[PET-MAD-S 1.6 (machine-learned potential)] beryllium mercury telluride BeHg3Te4 (space group P-43m): volume = 31.8 Å3/atom